Simulation summary

decomposition of Si3H8* to SiH3SiHSiH3* + H* over silicon-terminated Mo3Si(110) with preadsorbed iodine (5.9 atoms/nm²), surface cell area 1.35 nm² by optB88-vdW//rev-vdW-DF2 (remark: the same calculation in rev-vdW-DF2 missed its lab check on clean surfaces' barriers; an adsorbate has partly split; the layer rearranges into a higher form than its reference, and a lower one may exist) → transition-state energy relative to the separately adsorbed products 0.27 eV
Si3H8* dissociation to SiH3SiH2SiH2* + H* on the (10-12) face of Si-terminated NbSi2 carrying 7.8 CH3O per nm², surface cell area 1.53 nm² by rev-vdW-DF2 (remark: this method missed its lab check on clean surfaces' barriers; the surface itself rearranges; the layer rearranges into a higher form than its reference, and a lower one may exist; the barrier may be too high, as the path starts above the reactants' lowest state) → transition-state energy relative to the separately adsorbed products 1.62 eV